With RPBE ΔSCF on r²SCAN+rVV10 geometries, we obtain for an O atom (bonded to H and C, and to Ru of the surface; donating an H bond to O) of intact adsorbed tBuOH on Ru(0001) slab with an ordered (2×2) overlayer of O adatoms in threefold hcp positions (¼ monolayer) (adsorbed at a surface density of 0.99 × 10¹⁴ per cm²) (remark: not checked against measurements) a core-level O 1s binding-energy shift (relative to O bonded to H and C in gaseous tBuOH, after adding the adsorbate-free surface's work function) of -0.66 eV. Calculations on an excess Ru atom in non-crystalline HfSiO4 (ground-state site in each structural model, averaged over models) with r²SCAN+rVV10 on r²SCAN geometries (remark: not checked against measurements; a learned potential made the glass) yield a (3+/4+) level relative to the valence band maximum of 0.34 eV, a (2+/3+) level relative to the valence band maximum of 1.38 eV, a (+/2+) level relative to the valence band maximum of 2.40 eV, a (0/+) level relative to the valence band maximum of 2.80 eV and a (-/0) level relative to the valence band maximum of 3.27 eV. Calculations on TiO2:Sc,Cl (rutile, 2 Sc_Ti + 2 Cl_O in 8 f.u.) (lowest arrangement found, stress-free, space group Imma, the ideal rutile cell's axes a ≤ b) with PBEsol on r²SCAN+rVV10 geometries (remark: not checked against measurements) yield an average titanium Born charge along a of 5.68 e, a site-averaged b-axis Born effective charge of titanium of 5.68 e, an average dynamical effective charge of titanium in the c direction of 6.59 e, an average scandium Born charge along a of 4.12 e, a site-averaged b-axis Born effective charge of scandium of 4.12 e and an average dynamical effective charge of scandium in the c direction of 5.30 e. With B3LYP-D4/C-PCM, we obtain for the aqueous cleavage of the Si-H bond of Si(GeH3)F2-H (a cluster model of SiGe) by F⁻ (3 further explicit waters, etchant at 1 mol/L, associative path) (remark: this method missed its lab check) a Gibbs energy change at 25 °C on going from the structure at the foot of the ωB97M-V barrier to the one at its top of 86.2 kJ/mol. Calculations on gaseous IrHCl2 with ωB97M-V//ωB97X-D3(BJ) (remark: the singlet is spin-contaminated, so the true gap may be twice this; strong spin-orbit coupling is left out) yield an E(singlet) − E(triplet) of 21.3 kJ/mol. Calculations on La-doped polar orthorhombic HfO2 (Pca2₁) with La on 18.8% of cation sites and charge-compensating vacancies on 4.69% of O sites (cell and ions relaxed to zero stress, single Hf26La6O61 SQS cell) with r²SCAN+rVV10 (remark: the polar phase is strongly distorted) yield a Bader charge of La (average) of 2.14 e, a Bader charge of Hf (average) of 2.71 e and a Bader charge of O (average) of -1.37 e. With HSE06 on r²SCAN+rVV10 geometries, we obtain for zirconium-doped tetragonal HfO2 (P42/nmc) at 25% cation substitution, dopants stacked in consecutive adjacent cation planes normal to the polar structure's c axis (fully relaxed Hf24Zr8O64 supercell) a computed bandgap energy (counting any defect levels) of 6.1 eV. With DFT (PBEsol), we obtain for La-substituted m-phase HfO2 (P21/c) with a La cation fraction of 6.25% and a compensating O-vacancy fraction of 1.56% (cell and ions relaxed to zero stress, single Hf30La2O63 SQS cell) (remark: not checked against measurements) an average high-frequency dielectric constant ε_∞ of 4.94. With optB88-vdW//rev-vdW-DF2, we obtain for dissociation of adsorbed HCN into CN* and H* on Al-terminated Al3Ta(110) (remark: not checked against measurements) an energy change of the surface reaction, each species adsorbed on its own of 0.43 eV. With DFT (PBEsol), we obtain for the jump of one host Si atom into a neighboring Si vacancy in LuSi (Cmcm) (4.13 Å jump with fractional vector -1, 0, 0) (remark: not checked against measurements) a migration barrier of 4.29 eV. Calculations on gaseous GeF4(SMe2) (name: (dimethyl sulfide)tetrafluorogermanium) with binary-encounter-Bethe (BEB) theory on Hartree-Fock orbitals with an ωB97M-V threshold (remark: not checked against measurements) yield an electron-impact total ionization cross section (TICS) at 100 eV of 14.0 Å², an electron-impact total ionization cross section (TICS) at 200 eV of 12.1 Å², an electron-impact total ionization cross section (TICS) at 500 eV of 7.59 Å² and an electron-impact total ionization cross section (TICS) at 1000 eV of 4.73 Å². With r2SCAN meta-GGA, we obtain for the F–vacancy complex (F_{C}–V_{Si}) in 4H-SiC (P6_3mc, No. 186) (4H polytype, charge -1, Cs symmetry, atom: the defect's F, with 3 Si as neighbours) a highest single-atom vibrational wavenumber with all other atoms frozen of 302 cm⁻¹, a ν̃_E (intermediate-stiffness axis, all other atoms fixed) of 235 cm⁻¹ and an Einstein-oscillator wavenumber ν̃_E for one atom vibrating along its axis of smallest force constant in an otherwise rigid lattice of 232 cm⁻¹. With HSE06 on r²SCAN geometries, we obtain for a Zn atom (bonded to 4 O; 3.03 Å from the defect) at an O vacancy holding one H (charge +1; as H on metal; the missing O was bonded to 3 In and 1 Ga; nearest metals In at 1.9 Å, In at 2.5 Å, In at 2.6 Å, Ga at 2.7 Å and Zn at 3.0 Å) in non-crystalline In–Ga–Zn oxide with [In]:[Ga]:[Zn] = 1:2:1 (remark: such values missed their lab check; a learned potential made the glass; includes a lasting rearrangement of the glass) a ⁶⁷Zn quadrupole coupling constant (C_Q) of 15.3 MHz. Calculations on monolayer SnTe (SnS type) (under -1% biaxial strain, relaxed from a polar initial structure) with r2SCAN meta-GGA (remark: not checked against measurements) yield an energy of the valence band top measured from the vacuum level above of -4.131 eV and an E_C − E_vac,top of -3.288 eV. With optB88-vdW//rev-vdW-DF2, we obtain for the reaction CNH2* → CNH* + H* on Cu(111) (remark: the same calculation in rev-vdW-DF2 missed its lab check) a barrier height from the adsorbed reactant to the transition state of 1.53 eV. With DD-RSH-CAM, we obtain for an Ag atom occupying a Ga lattice site (Ag_{Ga}) in ZnInGaO4 (R3m, No. 160) (remark: less sure for a partly filled d or f shell; the host's gap may be too wide) a (-/0) level relative to the valence band maximum of 2.42 eV, a (-/0) level's depth below the conduction band minimum of 2.04 eV, a (2-/-) level relative to the valence band maximum of 4.08 eV and a (2-/-) level's depth below the conduction band minimum of 0.39 eV. Calculations on gaseous CoCl(CO) (name: carbonylchlorocobalt) with binary-encounter-Bethe (BEB) theory on Hartree-Fock orbitals with an ωB97M-V threshold (remark: not checked against measurements; Hartree-Fock's electronic state may differ from DFT's) yield an electron-impact total ionization cross section (TICS) at 10 eV of 0.0445 Å², an electron-impact total ionization cross section (TICS) at 12 eV of 0.169 Å², an electron-impact total ionization cross section (TICS) at 15 eV of 0.988 Å², an electron-impact total ionization cross section (TICS) at 20 eV of 2.61 Å², an electron-impact total ionization cross section (TICS) at 30 eV of 5.18 Å² and an electron-impact total ionization cross section (TICS) at 50 eV of 7.52 Å². Calculations on interstitial C in monoclinic HfO2 (P21/c) (charge +4) with r2SCAN meta-GGA yield a 2-atom average of the O net atomic charge (Bader) at 3.2 Å from the defect center of -1.35 e, a 2-atom average of the O net atomic charge (Bader) at 3.3 Å from the defect center of -1.32 e, a QTAIM charge of a single O atom 3.6 Å away from the defect centre of -1.36 e and a QTAIM charge of a single O atom 4.2 Å away from the defect centre of -1.31 e. Calculations on a Co atom occupying an Al lattice site (Co_{Al}) in ordered Ga0.125Al0.875N (Cm, No. 8) (atomically ordered alloy, substitution at the 2a Wyckoff site, 4 neighbouring N atoms, average site–N distance 1.90 Å) with r2SCAN meta-GGA (remark: this charge state isn't settled) yield a cobalt Bader net charge at a total defect charge of +1 of 1.47 e. With r²SCAN+rVV10, we obtain for a shorted metal-ferroelectric-metal structure of Pca2_1 Hf0.5Zr0.5O2(001) with Mo(110) as top and bottom electrodes (thickness: 8 cation planes, alloy: ordered, electrodes: bcc Mo strained to the film, model: abrupt, single-domain, P reference: cubic fluorite, top interface: 100% Al on the outermost cation sites and 1/2 O removed per site, P direction: top to bottom) (remark: not checked against measurements) an out-of-plane electric field in the film (negative when opposite to the polarization) of -7.0 MV/cm. With PBEsol + non-self-consistent spin-orbit coupling on rescaled r²SCAN geometries, we obtain for a free-standing 1.82 nm thick (111) film of IrAl (Pm-3m) (21 atomic layers, both faces Al-terminated, 300 K, current along [1-21]) (remark: not checked against measurements) a width-normalised Sharvin conductance G_Sh/W of 8.87 G₀/nm, a ballistic conductance per unit cross-sectional area of 0.379 ×10¹⁵ S/m², a conductance per unit cross section relative to bulk in the ballistic limit of 1.22 and a CRTA conductivity divided by the bulk value at identical τ of 0.982. Calculations on a Ga atom (with a share of the trapped electrons; neighbours O at 1.87, 1.89 and 1.90 Å; nearest metal In at 2.57 Å; 3.64 Å from the defect) at interstitial H (charge -1; as a hydroxyl; nearest metals Ga at 2.3 Å, In at 2.7 Å, Ga at 2.9 Å, In at 2.9 Å and Ga at 2.9 Å) in amorphous In-Ga-Zn oxide (In:Ga:Zn = 2:2:1) with LAK ΔSCF on r²SCAN geometries (remark: not checked against measurements; a learned potential made the glass; metals trap two of the electrons, and in HSE06 such forms are almost never as stable as charge +1; without the cell's charged background, about 0.2 eV higher per unit of positive charge) yield a Ga 2p core-level shift (CLS) from the mean Ga binding energy in the pristine film of -0.71 eV. Calculations on the gas-phase dissociative electron attachment e⁻ + GaH3(NCMe) → GaH3⁻ + MeCN (NCMe: acetonitrile) with B2GP-PLYP-D3(BJ)//ωB97X-D3(BJ) (remark: not checked against measurements) yield a thermodynamic threshold energy at 0 K of 0.39 eV. Calculations on the reaction cyclo[CH2CHCHCHCHCH]* → C6H6* + H* on Mo/N-terminated β-Mo2N(001) with r²SCAN+rVV10//rev-vdW-DF2 (remark: not checked against measurements) yield an energy change of the surface reaction, each species adsorbed on its own of -0.68 eV.